Computed values

Q: What does HSE06 give for the (P_Si + Ti_Hf) complex in hafnon (hafnium(IV) silicate) (minimum-energy configuration at every charge state) (remark: the supercell may bias an open shell's anisotropy; not checked against measurements)?
A: The lowest principal value of the force dipole tensor at defect charge q = -1, Fermi level at the top of the valence band (positive when it dilates the crystal) is 3.2 eV, the second-largest principal value of the elastic dipole tensor Pij at q = -1 with the Fermi level at the valence band edge (positive sign for expansion) is 4.3 eV and the highest principal component of the elastic dipole tensor, P_max (charge state -1, Fermi level at the valence band maximum, positive for expansion of the host) is 6.4 eV.

Task: estimate the r2SCAN result for an O atom (bonded to 1 Ga and 2 Zn; to 1 Ga and 3 Zn without the defect; 3.37 Å from the defect) at an O vacancy (charge +2; the missing O was bonded to 4 Zn; nearest metals Zn at 2.0 Å, Zn at 2.2 Å, Zn at 2.6 Å, Zn at 2.9 Å and Zn at 3.3 Å) in amorphous Ga-Zn mixed oxide with a molar Ga-to-Zn ratio of 1:5 (remark: not checked against measurements; a learned potential made the glass; without the cell's charged background, about 0.2 eV higher per unit of positive charge; with the core hole its sign may differ).
Answer: initial-state oxygen 1s core-electron binding energy minus its mean value in the film without defects 0.07 eV and O 1s BE shift (initial state only, same atom, defective minus pristine) 0.20 eV

Task: estimate the rev-vdW-DF2 result for HCOOH* → CHOH* + O*, Ru(0001), 3.1 Me-amd nm⁻² precoverage (1.59 nm² cell, Me-amd: N,N'-dimethylacetamidinate) (remark: not checked against measurements; an adsorbed state may be short-lived).
Answer: energy change of the surface reaction, each species adsorbed on its own -0.65 eV

Q: What does B2GP-PLYP-D3(BJ)//ωB97X-D3(BJ) give for gaseous BH2(NiPr2) (name: (diisopropylamino)borane) (remark: not checked against measurements)?
A: The adiabatic ionization potential is 8.60 eV.

Task: estimate the r²SCAN on r²SCAN+rVV10 geometries result for a surface Al atom (bonded to 2 Al, and to 3 F and Cl of the adsorbate; 1.9 Å above the adsorbate-free surface's top heavy atom) beside reacted ClF3 (split into Cl (on Al) and 3 × F (on Al)) on bare Al(111) (coverage 0.91 per nm²) (remark: other products may be lower).
Answer: ground-state QTAIM charge of Al 2.17 e and Bader atomic charge q(Al) in the core-hole final state, hole charge counted 1.71 e

Task: estimate the LDA result for zinc and germanium co-doped zinc blende GaN, 8.33 at.% Zn and 8.33 at.% Ge on the cation sublattice (stress-free, Ga40Zn4Ge4N48 SQS supercell, one configuration) (remark: not checked against measurements).
Answer: unit-cell edge length a 4.458 angstrom

Q: What does r²SCAN molecular dynamics give for the recoil ejection of SiHCl2 from the surface of Si0.5Ge0.5(100)-(2×1):H surface (initially one H per dimer atom) with HCl added at a coverage of 4.9 nm⁻² (individual trajectory after a 2.918 eV surface-normal kick toward the vacuum on SiHCl2 as a whole, linked to the slab by 1 Si–Ge bond, its Si located 2.42 Å below the uppermost atom, 1.22 nm² cell at 0 K) (remark: may be off, as the trajectory didn't conserve energy well)?
A: The Ek of SiHCl2 normal to the surface (t = 22.79 fs) is 2.40 eV, the Ek of SiHCl2 normal to the surface (t = 49.19 fs) is 1.56 eV, the Ek of SiHCl2 normal to the surface (t = 82.19 fs) is 0.80 eV, the Ek of SiHCl2 normal to the surface (t = 132.79 fs) is 0.28 eV, the Ek of SiHCl2 normal to the surface (t = 220.79 fs) is 0.11 eV and the Ek of SiHCl2 normal to the surface (t = 352.79 fs) is 0.05 eV.

Q: What does G0W0@ωB97X-D3(BJ)//ωB97X-D3(BJ) give for gaseous CF3CH=CHCF3 (name: (E)-1,1,1,4,4,4-hexafluoro-2-butene) (remark: not checked against measurements)?
A: The BE of occupied level 11 (levels counted from the highest, degeneracies grouped) is 20.7 eV, the BE of occupied level 12 (levels counted from the highest, degeneracies grouped) is 20.8 eV, the BE of occupied level 13 (levels counted from the highest, degeneracies grouped) is 22.0 eV, the BE of occupied level 14 (levels counted from the highest, degeneracies grouped) is 23.5 eV, the BE of occupied level 15 (levels counted from the highest, degeneracies grouped) is 25.0 eV and the BE of occupied level 16 (levels counted from the highest, degeneracies grouped) is 27.3 eV.

Task: estimate the r²SCAN+rVV10 result for perovskite BaTiO3 with 1 Al for Ti and 1 interstitial H in 8 formula units (lowest arrangement found, stress-free, space group P1) (remark: not checked against measurements).
Answer: largest deviation of O from its ideal lattice site 0.10 angstrom, average bond length dav of H 0.961 angstrom, smallest nearest-neighbor distance around H 0.961 angstrom and effective number of neighbours coordinating hydrogen 1

Q: What does r2SCAN give for the (Si_Zr + Sr_Zr) complex in baddeleyite (zirconium oxide) (defect charge of -2) (remark: such values missed their lab check)?
A: The O 1s initial-state CLS (binding-energy scale, perfect-crystal reference) of one atom at a distance of 4.5 Å from the defect centre is -0.53 eV.

Task: estimate the r2SCAN result for an O atom (bonded to 4 In; to 3 In without the defect; 3.26 Å from the defect) at an O vacancy with one H 3.6 Å away (charge -1; as H on metal; the missing O was bonded to 3 In and 1 Ga; the metals nearest to the vacant site are Ga at 1.3 Å, In at 1.7 Å, In at 2.6 Å, In at 2.6 Å and In at 3.7 Å) in amorphous In-Ga mixed oxide with a molar In-to-Ga ratio of 3:1 (remark: not checked against measurements; a learned potential made the glass; metals trap two of the electrons, and in HSE06 such forms are almost never as stable as charge +1; without the cell's charged background, about 0.2 eV higher per unit of positive charge; with the core hole its sign may differ).
Answer: initial-state oxygen 1s core-electron binding energy minus its mean value in the film without defects -0.15 eV and O 1s BE shift (initial state only, same atom, defective minus pristine) 0.10 eV

Task: estimate the HSE06 result for Ba on Hf's site next to interstitial F in monoclinic HfO2 [P21/c] (charge 0, spin 1/2, about C1 symmetry, nucleus: O with 3 Hf at 2.05 to 2.16 Å and 1 O at 2.33 Å, 2.33 Å from the atom with the most spin) (remark: a lower, rearranged state exists).
Answer: smallest-magnitude principal value of the ¹⁷O hyperfine tensor -3.14 MHz, intermediate-magnitude principal value of the ¹⁷O hyperfine tensor -3.88 MHz, ¹⁷O HFC principal value Aii (greatest in magnitude) -96.5 MHz and core spin-polarisation contribution to A_iso(¹⁷O) 26.4 MHz

Task: estimate the r2SCAN result for the C_O defect in magnesium monoxide (spin state with total moment 1 μB for defect charge -1 and 0 μB for defect charge -2) (remark: this method missed its lab check).
Answer: trap level Et − Ev (-/2-) 4.23 eV and trap depth Ec − Et (-/2-) 1.46 eV

Task: estimate the rev-vdW-DF2 with HSE06 band edges result for the Rh_Al defect in AlGa3P4 [P-43m] (ordered compound, μi set to the pure elements) (remark: not checked against measurements).
Answer: formation energy with the Fermi level at midgap 2.34 eV and favoured charge state with the Fermi energy at the middle of the band gap -1 e

Q: What does ωB97M-V/SMD//B3LYP-D4 give for the first transition state in the aqueous cleavage of the Si-C bond of Si(OH)3-CF3 (a cluster model of a low-k film, as made or after a plasma) by HF2⁻ (3 further explicit waters, etchant at 1 mol/L, associative path; at this point: Si-F forms and H transfer)?
A: The WBI of the Si–C bond to the leaving group is 0.64, the q_IAO(central Si) is 1.76 e, the q_IAO(leaving C) is 0.56 e and the WBI of the forming Si–F bond is 0.20.

Task: estimate the RPBE on r²SCAN geometries result for silver diffusion by exchange with a vacancy in AlIr [Pm-3m] (on the Al sublattice, in a pair with one Al vacancy) (remark: not checked against measurements; activation energies built on it missed their lab check).
Answer: barrier to long-range 3D migration 2.33 eV and maximum saddle-point energy of the dopant-moving jumps, with the lowest dopant–vacancy pair as zero 2.33 eV